Computed values

ruthenium germanide (Ru2Ge3) in No. 139 by PBEsol -> density of states within about 0.4 eV of the Fermi level 0.719 states/eV per atom, spin polarisation near the Fermi level 3.65 %, largest spin moment on one atom 0.404 μB
V-Ru-Ir compound VRuIr6 in No. 123, neutral vanadium antisite on the ruthenium site, cell size N_atoms = 32 by r2SCAN-L -> density of states within about 0.4 eV of the Fermi level 0.902 states/eV per atom
Sr-Zn-Sn compound Sr2Zn6Sn3 in No. 157, neutral tin vacancy, cell size N_atoms = 33 by HSE06 -> density of states within about 0.4 eV of the Fermi level 0.252 states/eV per atom
strontium platinum zinc germanide (Sr2Pt3ZnGe4) in No. 115, cobalt dopant on a platinum site (4-fold site), 16.7% Co doping by HSE06 -> density of states within about 0.4 eV of the Fermi level 0.350 states/eV per atom
titanium aluminum antimonide (Ti10Al3Sb3) in No. 189, tin dopant on an antimony site, 1/6 substitution by r2SCAN+SOC -> density of states within about 0.4 eV of the Fermi level 0.776 states/eV per atom
AsNiSb in No. 31, neutral interstitial nitrogen, cell size N_atoms = 24 by HSE06 -> density of states within about 0.4 eV of the Fermi level 0.310 states/eV per atom
ordered Ba0.5Sr0.5Ge in No. 26, rubidium dopant on a barium site, 1/8 substitution by r2SCAN -> density of states within about 0.4 eV of the Fermi level 0.329 states/eV per atom
calcium zinc aluminum germanide (Ca3ZnAl3Ge2) in No. 157 by OFR2 -> density of states within about 0.4 eV of the Fermi level 0.306 states/eV per atom
V-Ru-Zn compound VRu2Zn in No. 225 by r2SCAN+D3(BJ)-ATM -> density of states within about 0.4 eV of the Fermi level 0.778 states/eV per atom
Mo3Se7TeV in No. 8 by SOGGA11 -> density of states within about 0.4 eV of the Fermi level 0.433 states/eV per atom
dinickel germanide in No. 194, zinc dopant on a germanium site, 1/12 substitution by TM -> density of states within about 0.4 eV of the Fermi level 0.574 states/eV per atom
famatinite Cu3S4Sb in No. 121, tellurium dopant on an antimony site, 1/4 substitution by PBEsol -> density of states within about 0.4 eV of the Fermi level 0.367 states/eV per atom
Ti4ZnAl11 in P4mm, V substituting for Ti (site 1 of 4), 25% V by optB86b-vdW -> density of states within about 0.4 eV of the Fermi level 0.407 states/eV per atom
PoY in No. 225, neutral yttrium vacancy, cell size N_atoms = 32 by vdW-DF2 -> density of states within about 0.4 eV of the Fermi level 0.674 states/eV per atom
Pd-Au-Ag compound PdAu12Ag3 in No. 123 by LDA -> density of states within about 0.4 eV of the Fermi level 0.309 states/eV per atom
1T-TiTe2 in P-3m1, Ge substituting for Te, 1 in 18 by HSE06+D3(BJ) -> density of states within about 0.4 eV of the Fermi level 0.269 states/eV per atom